DFT results

* Mg₆ZnGa (C2/m, #12), neutral interstitial boron (Bᵢ), 32 atoms per supercell: PBEsol density of states within about 0.4 eV of the Fermi level 0.378 states/eV per atom
* ZrNiAuAl, thin (101̄0)-oriented layer, ≈11 Å thick, Au → Pd substitution at the outermost Au sites: PBEsol mean distance to the nearest neighbour 2.514 Å, height between the outermost atoms 9.621 Å, distance from a replaced site to the nearest atom of the rest of the film 2.503 Å
* Sr₆N₂OF₃ (C2/m, #12): SevenNet-0 (machine-learned potential) bulk modulus 61 GPa
* zinc blende BePo, neutral native polonium interstitial (Poᵢ), Po-rich limit, 32-atom supercell: SCAN+rVV10 (remark: doubtful: it includes the strain energy of another functional's geometry) defect formation energy 6.4 eV
* In₃Cu₂Co₂Sb₃ (P3m1, #156), (112̄0) surface plane, thickness t = 8.3 Å: BEEF-vdW (remark: doubtful: it includes the strain energy of another functional's geometry) surface energy 0.7 J/m2
* In₅SnSe₆ (Cm, #8), intermediate pair: HSE06 (remark: doubtful: it includes the strain energy of another functional's geometry) interaction energy of the pair (negative for attraction) -0.240 eV
* LiNbO3-type ZnSnO3 (R3c), V substituting for Sn, 1 in 8: HSE06 (remark: doubtful) calculated widest gap near the Fermi level 2.694 eV; vs measured: undoped ZnSnO3 (R3c): band gap 3.4 eV
* ordered Pt₂Ge₀.₂Si₀.₈ (C2/m, #12): MS1 (remark: doubtful: it includes the strain energy of another functional's geometry) energy of formation -0.7 eV/atom